Calculated properties

## La7O7(O2)4 in Cm, No. 8, compare: mixture
BEEF-vdW against the same mixture relaxed again results
reaction energy for formation from competing phases with the BEEF-vdW functional: 42 meV atom⁻¹